| compound | space group | case | functional | remark | result | experiment |
|---|---|---|---|---|---|---|
| HfRh6Ge3P | P-6m2 | neutral H interstitial, 33-atom cell | HISS | - | average DOS within approximately ±0.4 eV of the Fermi level 0.297 states/eV per atom | - |
| Ag1 Au1 Bi1 Se3 | P21/m, #11 | - | vdW-DF | - | average DOS within approximately ±0.4 eV of the Fermi level 0.395 states/eV per atom | - |
| Au5 Sb1 Si1 | P4/mmm, #123 | Ga substitutional on Au (GaAu) (12-fold site), 1/20 substitution | PBEsol | - | average DOS within approximately ±0.4 eV of the Fermi level 0.300 states/eV per atom | - |
| Cu1 F5 Zn1 | C2/c, #15 | neutral vacant F site (VF) (site 3 of 3), 28-site supercell | PBEsol | not the ground state; doubtful: the moment doesn't fit the electron count, so bands are partly filled on this k-mesh | average DOS within approximately ±0.4 eV of the Fermi level 0.289 states/eV per atom; spin polarization near the Fermi level 0.47 %; total spin magnetic moment of the cell 6.375 μ_B; largest atomic spin magnetic moment 0.995 μ_B | - |
| I1 Pd1 Te1 | P42/mmc, #131 | Co substitutional on Pd (CoPd), 1/8 substitution | HSE06 | - | average DOS within approximately ±0.4 eV of the Fermi level 0.151 states/eV per atom | - |
| Pd2AgSn | P4/mmm | neutral Ag vacancy, 32-atom cell | HSEsol | - | average DOS within approximately ±0.4 eV of the Fermi level 0.371 states/eV per atom | - |
| Co1 Cu3 Ti4 | I4mm, #107 | neutral vacant Ti site (VTi) (site 1 of 3), 32-site supercell | r2SCAN+rVV10 | - | average DOS within approximately ±0.4 eV of the Fermi level 0.917 states/eV per atom | - |
| In3 Pd2 | P-3m1, #164 | Ta substitutional on Pd (TaPd), 1/12 substitution | HSE06 | - | average DOS within approximately ±0.4 eV of the Fermi level 0.284 states/eV per atom | - |
| Au1 Ga1 Ti1 Zn1 | Pmmm, #47 | Mg substitutional on Zn (MgZn), 1/8 substitution | r2SCAN+SOC | - | average DOS within approximately ±0.4 eV of the Fermi level 0.559 states/eV per atom | - |
| As2 Ni7 Ta1 | I4/mmm, #139 | neutral vacant Ta site (VTa), 50-site supercell | HSE06 | - | average DOS within approximately ±0.4 eV of the Fermi level 0.321 states/eV per atom | - |
| Al1 Mg1 Zn1 | P31m, #157 | neutral Al on the Zn site (AlZn) (next to 3 Al and 6 Mg), 27-site supercell | PBEsol+D3 | - | average DOS within approximately ±0.4 eV of the Fermi level 0.328 states/eV per atom | - |
| Mg2Pt6B | P4/mmm | neutral Mg vacancy, 36-atom cell | PBEsol | - | average DOS within approximately ±0.4 eV of the Fermi level 0.603 states/eV per atom | - |
| As2 Mo1 | Cmc21, #36 | neutral vacant As site (VAs) (5-fold site), 36-site supercell | LDA | - | average DOS within approximately ±0.4 eV of the Fermi level 0.499 states/eV per atom | - |
| Magnéli phase Ti6O11 | - | P substitutional on O (PO) (site 1 of 11), 1/22 substitution | HSE06 | - | average DOS within approximately ±0.4 eV of the Fermi level 0.123 states/eV per atom; spin polarization near the Fermi level 42.65 %; total spin magnetic moment of the cell 3 μ_B; largest atomic spin magnetic moment 0.572 μ_B | - |
| Co2PtNi | P4/mmm | neutral Pt vacancy, 32-atom cell | PBEsol | - | average DOS within approximately ±0.4 eV of the Fermi level 1.192 states/eV per atom; spin polarization near the Fermi level -62.65 %; total spin magnetic moment of the cell 36.76 μ_B; largest atomic spin magnetic moment 1.846 μ_B | - |
| HfMoGe | Pnma | - | WC | - | average DOS within approximately ±0.4 eV of the Fermi level 0.464 states/eV per atom | - |
| As4 Ti4 Zr3 | Immm, #71 | Ge substitutional on As (GeAs) (8-fold site), doped with 25% germanium | optB88-vdW | - | average DOS within approximately ±0.4 eV of the Fermi level 0.778 states/eV per atom | - |
| Ir1 Nb2 Ta1 | P42/mmc, #131 | neutral interstitial N (N(i)), 32-site supercell | GAM | - | average DOS within approximately ±0.4 eV of the Fermi level 0.687 states/eV per atom | - |
| C3 Cu2 S3 | P-1, #2 | Si substitutional on C (SiC) (site 3 of 3), doped with 16.7% silicon | HSE06 | - | average DOS within approximately ±0.4 eV of the Fermi level 0.173 states/eV per atom | - |
| V4AuC3 | P63/mmc | Ga substituting for Au, 16.7% Ga | r2SCAN+SOC | - | average DOS within approximately ±0.4 eV of the Fermi level 0.575 states/eV per atom | - |
| Al5 W1 | P6322, #182 | Zn substitutional on Al (ZnAl) (site 1 of 3), 1/40 substitution | r²SCAN | - | average DOS within approximately ±0.4 eV of the Fermi level 0.170 states/eV per atom | - |
| Ba2 P1 Pd6 Si1 | R-3m, #166 | neutral Si on the Pd site (SiPd), 30-site supercell | r2SCAN-L | - | average DOS within approximately ±0.4 eV of the Fermi level 0.371 states/eV per atom | - |
| Fe2 O9 Sr3 Ti1 | P-3m1, #164 | - | mTASK | - | average DOS within approximately ±0.4 eV of the Fermi level 0.111 states/eV per atom; spin polarization near the Fermi level 46.21 %; largest atomic spin magnetic moment 3.681 μ_B | - |
| Au1 Zr3 | P4/mmm, #123 | - | WC | - | average DOS within approximately ±0.4 eV of the Fermi level 0.848 states/eV per atom | - |
| Al1 Fe3 Hf2 | P63/mmc, #194 | Zr substitutional on Hf (ZrHf), 1/12 substitution | PBEsol | - | average DOS within approximately ±0.4 eV of the Fermi level 0.668 states/eV per atom; spin polarization near the Fermi level 4.39 %; total spin magnetic moment of the cell 20.03 μ_B; largest atomic spin magnetic moment 1.441 μ_B | - |
| C1 N1 Nb1 Zr1 | P3m1, #156 | - | rev-vdW-DF2 | - | average DOS within approximately ±0.4 eV of the Fermi level 0.232 states/eV per atom | - |
| Mg1 N1 Zr3 | Pm-3m, #221 | neutral vacant Mg site (VMg), 35-site supercell | r²SCAN | - | average DOS within approximately ±0.4 eV of the Fermi level 0.571 states/eV per atom | - |
| Au7 Ga4 Y3 | P-1, #2 | neutral vacant Y site (VY) (site 1 of 2), 28-site supercell | PBEsol | - | average DOS within approximately ±0.4 eV of the Fermi level 0.450 states/eV per atom | - |
| La1 Te4 Y3 | Cmmm, #65 | neutral vacant La site (VLa), 32-site supercell | r²SCAN | - | average DOS within approximately ±0.4 eV of the Fermi level 0.549 states/eV per atom | - |
| AlB2-type YB2 | P6/mmm | Rh substituting for Y, 1 in 8 | HSE06 | - | average DOS within approximately ±0.4 eV of the Fermi level 0.184 states/eV per atom | - |
| Cu1 Ga1 Hf1 Pd1 | F-43m, #216 | Mo substitutional on Hf (MoHf), 1/8 substitution | HSE06 | - | average DOS within approximately ±0.4 eV of the Fermi level 0.217 states/eV per atom | - |
| corundum-type V2O3 | R-3c | - | LDA | - | average DOS within approximately ±0.4 eV of the Fermi level 0.825 states/eV per atom; spin polarization near the Fermi level 48.13 %; largest atomic spin magnetic moment 1.258 μ_B | ordered moment = 1.2 μB (for V) |